crystal, space group, case, method, result
BiZrO₄, P1̄, "neutral missing O atom (v_O), oxygen-rich environment", r²SCAN, energy of formation 1.13 eV
(011) HoCoNi surface, Imma, -, r²SCAN, adsorption energy of H₂O calculated with the r²SCAN functional -0.94 eV; adsorption energy of NH₃ calculated with the r²SCAN functional -1.02 eV; ΔEad(H₂O) − ΔEad(NH₃) from DFT with r²SCAN 0.076 eV